First-principles data

Al on Zr's site near the interface of amorphous ZrO2 on amorphous Al2O3, 0.7 Å into the amorphous ZrO2 from interface 1, at a site bonded to 7 O
functional: TASK
remark: one site in one model; a metastable level in HSE06; includes a wider rearrangement of the stack; involves a charge at which the stack's own anions bond to each other; not converged with the cell's size; the same calculation in HSE06 missed its lab check
transition level above valence band of amorphous ZrO2 (+1/0): 0.41 eV